{"compound": "monoclinic O2Zr", "system": "Y(Zr)-V(O), charge 0, spin 1/2, on the O site with 3 Zr at a mean 2.09 Å, about C1 symmetry, nucleus: Zr with 6 O at 2.05 to 2.27 Å, 3.49 Å from the atom with the most spin", "method": "HSE06", "remark": "hardly checked against measurements for such a metal; the orbital term is left out, and may be large; the isotropic part lacks core polarization", "anisotropic component (A∥ − A_iso)/2 of the ⁹¹Zr hyperfine tensor [MHz]": -11.6}